Calculated properties

| crystal | symmetry | system | functional | remark | result |
|---|---|---|---|---|---|
| C2 Ge2 Si3 | R3m | at 4.5 GPa | LDA | - | computed band gap Eg 0.0 eV |
| Hg1 O7 V2 Zn1 | C2 | C2 order with 33% unlike pairs | LDA+U | - | hole effective mass mh* harmonically averaged over directions 2.404 m₀ |
| Bi2 O6 Sr1 | P-31m | +2% uniaxial strain along [11-20] | evGW0@PBEsol | - | energy at which optical absorption first reaches 10 per micrometre 3.568 eV; reflectivity at 589 nm 12.21 %; RI at 589 nm 2.074; extinction coefficient k at 589 nm 0.000; RI at 193 nm 2.040; extinction coefficient k at 193 nm 0.591 |
| Al5 Co3 Ir1 Pt1 | P4mm | - | BEEF-vdW | - | atomic volume 13 Å^3/atom |
| Cl2 Cr1 F1 | Immm | - | TM | - | net spin moment 0.8 μB/atom |
| Ag2 Cu2 O3 | I41/amd | - | PBEsol | doubtful | mean density of states in a window of roughly ±0.4 eV centred on EF 0.438 states/eV per atom; max. atomic spin moment ms 0.090 μB |
| Zr4MoN4 | I4/m | - | SCAN | - | atomic volume 13 Å^3/atom |
| Mg3 Ti5 | Cmmm | - | r2SCAN+SOC | - | atomic volume 18 Å^3/atom |